compound & system & functional & remark & result \\
\hline
H-passivated Si(100)-2×1 surface made up of H–Si–Si–H dimers & band of the antisymmetric C-H stretch of CH2 bonded to C and Si (mixed with the antisymmetric C-H stretch of CH2 bonded to two C; one mode per cell) at the reacting site after the step Si-H* + Si(nPr)Cl3 → Si-Si(nPr)Cl2* + HCl, 1.2 nm² cell & r2SCAN+rVV10 & the product may have lower forms & average length of the stretching bonds 1.099 Å; Cartesian IFC between the bonded atoms in the bond direction 28.9 eV/Å²; fraction of the band's vibrational character from the assigned motion 50 % \\
α-cristobalite SiO2(101) with 4.9 single silanols per nm² & band of the Mo-N stretch of N bonded to two C and Mo (mixed with the rock of CH3 bonded to C; skeletal bend at Mo bonded to three N and O; one mode per cell) at the reacting site after the step O-H* + Mo(NtBu)2(NMe2)2 → O-Mo(NtBu)2(NMe2)* + HNMe2, 1.6 nm² cell & rev-vdW-DF2 & the product may have lower forms & average length of the stretching bonds 1.946 Å \\